Simulation summary

When monoclinic GaLa<sub>2</sub>Ni<sub>2</sub> [C2/c, monoclinic] is calculated with PET-OMat-S (machine-learned potential) (remark: without LO-TO splitting), the highest phonon wavenumber at q = 0 (without LO–TO splitting) is 168 cm⁻¹.